{"formula": "the aqueous cleavage of the Si-O bond of Si(CH2SiH3)(OH)2-OSiH3 (a cluster model of a low-k film or a silane's monolayer) by water (helped by H3PO4)", "case": "3 further explicit waters, etchant at 1 mol/L, associative path", "xc": "ωB97M-V/C-PCM//B3LYP-D4", "remark": "this method missed its lab check", "Gibbs free energy of association of the separated reactants into the reactant complex at 25 °C [kJ mol⁻¹]": 19.9, "ΔG(separated reactants → intermediate adduct) at 25 °C [kJ mol⁻¹]": 99.7, "ΔGPC relative to isolated reactants (T = 25 °C) [kJ mol⁻¹]": 24.6}
{"formula": "the aqueous cleavage of the Ge-Ge bond of Ge(GeH3)(OH)2-GeH3 (a cluster model of germanium) by OH⁻", "case": "4 further explicit waters, etchant at 1 mol/L, associative path", "xc": "PBE0-D3(BJ)/SMD//B3LYP-D4", "remark": "this method missed its lab check", "Gibbs free energy of association of the separated reactants into the reactant complex at 25 °C [kJ mol⁻¹]": 0.3, "ΔG‡(TS1) vs. separated reactants (Ge–O formation + H transfer, 25 °C) [kJ mol⁻¹]": 31.2, "relative free energy ΔG of the adduct IM1 at 25 °C (separated reactants taken as zero) [kJ mol⁻¹]": 30.2, "ΔG_TS2 (Ge-Ge breaking, T = 25 °C, relative to the free reactants) [kJ mol⁻¹]": 59.3, "relative free energy of the bond-cleaved second intermediate bearing a new group on its center (25 °C, sum of isolated reactants set to zero) [kJ mol⁻¹]": 48.5, "free energy of the H-transfer transition state TS3 relative to the isolated reactants at 25 °C [kJ mol⁻¹]": 67.0}
{"formula": "cleavage of the Si–O bond by the oxygen atom of NH₂OH in a SiF₃-OSiH₃ cluster representing SiO₂ in water", "case": "3 additional explicit H₂O, etchant at 1 mol L⁻¹, associative reaction path", "xc": "DLPNO-CCSD(T)/CBS//B3LYP-D4 plus ωB97M-V/SMD solvation", "remark": "this method missed its lab check", "Gibbs free energy of association of the separated reactants into the reactant complex at 25 °C [kJ mol⁻¹]": 28.2, "Gibbs energy of activation Δ‡G for TS1 measured from the isolated reactants (formation of the Si-O bond, 25 °C) [kJ mol⁻¹]": 32.7, "relative free energy ΔG of the adduct IM1 at 25 °C (separated reactants taken as zero) [kJ mol⁻¹]": 27.1, "Gibbs free energy of the second transition state (H transfer) relative to the separated reactants at 25 °C [kJ mol⁻¹]": 38.6, "G_rel of intermediate 2 (adduct, 25 °C, reference: reactants at infinite separation) [kJ mol⁻¹]": -12.0, "ΔG‡ for Si-O bond formation via TS3 measured from the separated reactants at 25 °C [kJ mol⁻¹]": 6.4}
{"formula": "Ge–Ge bond-breaking reaction between water and Ge(GeH₃)₃-GeH₃ (a cluster representing germanium) under aqueous conditions with NH₃ as the assisting species", "case": "3 additional explicit water molecules, 1 M etchant, direct pathway without adduct formation", "xc": "ωB97M-V/SMD//B3LYP-D4", "remark": "this method missed its lab check", "Gibbs free energy of association of the separated reactants into the reactant complex at 25 °C [kJ mol⁻¹]": 24.1, "free energy of the first TS referenced to the isolated reactants, Ge-O forming, Ge-Ge breaking, 2 H transferred, T = 25 °C [kJ mol⁻¹]": 135.2, "free energy at 25 °C of the bond-cleaved intermediate with a new group on the centre, relative to the isolated reactants [kJ mol⁻¹]": 128.6, "Gibbs free energy of the second transition state (H transfer) relative to the separated reactants at 25 °C [kJ mol⁻¹]": 152.9, "ΔGPC relative to isolated reactants (T = 25 °C) [kJ mol⁻¹]": 55.2}